According to DFT-r2SCAN, chalcopyrite As$_{2}$GeMg (-1.2% biaxial strain in the (100) plane) has an electron band mass of 0.11 m0.